Calculated properties

Q: What does r2SCAN+rVV10 give for a beryllium substitutional on tungsten in 2H-tungsten(IV) selenide?
A: The distance from the Be atom to its nearest neighbour, Se (charge 0) is 2.16 Å, the displacement of the Be atom from the lattice site (charge 0) is 0.81 Å, the distance from the Be atom to its nearest neighbour, Se (charge -1) is 2.15 Å and the displacement of the Be atom from the lattice site (charge -1) is 0.77 Å.